DFT results

orthorhombic FeAlF5 (space group Immm), gap: HSE06, wavelength: 589, thickness: 500
functional: r2SCAN+U
calculated Kane energy of the transition across the least direct gap: 0.00 eV

half-Heusler LiZnP, gap: HSE06, wavelength: 589, thickness: 500
functional: r2SCAN meta-GGA
calculated Kane energy of the transition across the least direct gap: 12.11 eV